Simulation summary

When Zn2CuCaSe4 (#121) is calculated with PET-OMat-S (machine-learned potential), the frequency of the lowest Γ-point optical mode (negative values denote imaginary frequencies) is 45.64 cm-1.

When RbKNaAs (P63mc) is calculated with DFT-r2SCAN, the frequency of the lowest Γ-point optical mode (negative values denote imaginary frequencies) is 47.42 cm-1.

When NiAgBa2Sb2 (#187) is calculated with DFT-r2SCAN, the frequency of the lowest Γ-point optical mode (negative values denote imaginary frequencies) is 54.70 cm-1.

We ran HSE06+D3(BJ) on C22H19NOSe (#1) and found that its frequency of the lowest Γ-point optical mode (negative values denote imaginary frequencies) is 43.60 cm-1.

When Zn4Ir4MgLi3 (#8) is calculated with SevenNet-l3i5 (machine-learned potential), the frequency of the lowest Γ-point optical mode (negative values denote imaginary frequencies) is -84.10 cm-1.

When Ni3Li (Pmm2) is calculated with DFT-r2SCAN, the frequency of the lowest Γ-point optical mode (negative values denote imaginary frequencies) is 126.7 cm-1.

We ran PET-OMat-S (machine-learned potential) on Ni3PdZr3As4 (#6) and found that its frequency of the lowest Γ-point optical mode (negative values denote imaginary frequencies) is 87.25 cm-1.

When ZrTiVN3 (P3m1) is calculated with PET-OMat-S (machine-learned potential), the frequency of the lowest Γ-point optical mode (negative values denote imaginary frequencies) is 139.2 cm-1.

We ran PET-OMat-S (machine-learned potential) on Cu2ZnVS4 (I-4) and found that its frequency of the lowest Γ-point optical mode (negative values denote imaginary frequencies) is 73.39 cm-1.

When fluorite-type nickel disilicide (+1.5% biaxial strain in the (001) plane) is calculated with WC, the frequency of the lowest Γ-point optical mode (negative values denote imaginary frequencies) is 302.3 cm-1.

When AlIn5N3As3 (#156) is calculated with PET-OMAD-S (machine-learned potential), the frequency of the lowest Γ-point optical mode (negative values denote imaginary frequencies) is 26.90 cm-1.

We ran MACE-MPA-0 (machine-learned potential) on InCoSc3 (#194) and found that its frequency of the lowest Γ-point optical mode (negative values denote imaginary frequencies) is -46.07 cm-1.

When BiCu2Mg2Sb (#115) is calculated with DFT-PBEsol, the frequency of the lowest Γ-point optical mode (negative values denote imaginary frequencies) is 51.27 cm-1.

When Fe5Ni6Si (C2/m) is calculated with MACE-MPA-0 (machine-learned potential), the frequency of the lowest Γ-point optical mode (negative values denote imaginary frequencies) is 109.1 cm-1.

We ran DFT-PBEsol on Pb4CdS5 (#139) and found that its frequency of the lowest Γ-point optical mode (negative values denote imaginary frequencies) is -54.96 cm-1.

We ran MACE-MPA-0 (machine-learned potential) on ScBi4LaO9 (#8) and found that its frequency of the lowest Γ-point optical mode (negative values denote imaginary frequencies) is -100.0 cm-1.

We ran MACE-MPA-0 (machine-learned potential) on Sn4CSi3 (#38) and found that its frequency of the lowest Γ-point optical mode (negative values denote imaginary frequencies) is 58.60 cm-1.

When RhPt4CrP (#123) is calculated with PET-OMat-S (machine-learned potential), the frequency of the lowest Γ-point optical mode (negative values denote imaginary frequencies) is 66.40 cm-1.

We ran PET-MAD-S 1.6 (machine-learned potential) on Sr4CdS5 (I4/m) and found that its frequency of the lowest Γ-point optical mode (negative values denote imaginary frequencies) is -55.92 cm-1.

When NbMnNiAl (F-43m) is calculated with DFT-HSE06 (remark: doubtful: a missing or small moment may come from starting with too little spin, or none), the frequency of the lowest Γ-point optical mode (negative values denote imaginary frequencies) is 212.6 cm-1.

When KCuC2 (P4/mmm) is calculated with SevenNet-0 (machine-learned potential), the frequency of the lowest Γ-point optical mode (negative values denote imaginary frequencies) is 60.87 cm-1.

When Ti2TaMoRh2 (P4mm) is calculated with DFT-PBEsol, the frequency of the lowest Γ-point optical mode (negative values denote imaginary frequencies) is 60.57 cm-1.

We ran DFT-PBEsol on PtSc6S2 (#189) and found that its frequency of the lowest Γ-point optical mode (negative values denote imaginary frequencies) is 70.55 cm-1.

When Ga7AlP4Bi4 (#160) is calculated with SevenNet-l3i5 (machine-learned potential), the frequency of the lowest Γ-point optical mode (negative values denote imaginary frequencies) is 19.75 cm-1.